Calculated properties

InGaZnO4 in P2/m, N migration by the interstitial mechanism, with its cations ordered, path: the lowest for long-range travel along one line, charge -1
functional: DFT (r2SCAN)
remark: not checked against measurements
migration barrier: 1.16 eV